Within r2SCAN, MnFe2Pt [P4/mmm] is found to have a crystallographic density D_x of 10.91 g cm⁻³, a ΔE vs. competing phases of 165 meV/atom, a cohesive energy of the solid of 4.77 eV per atom and a DOS at E_F of 0.59 per eV per atom. Within r2SCAN, Pb3GeO4 [I-43m] is found to have a crystallographic density D_x of 8.90 g cm⁻³, a ΔE vs. competing phases of 305 meV/atom and a DOS at E_F of 0.32 per eV per atom. Within r2SCAN, hR24-WB3 [R-3m] is found to have a crystallographic density D_x of 9.83 g cm⁻³, a ΔE vs. competing phases of -24 meV/atom, a cohesive energy of the solid of 6.93 eV per atom and a DOS at E_F of 0.09 per eV per atom. Within r²SCAN+U, Sr2Cu(PO4)2 [C2/m] is found to have a crystallographic density D_x of 3.85 g cm⁻³ and a ΔE vs. competing phases of -9 meV/atom.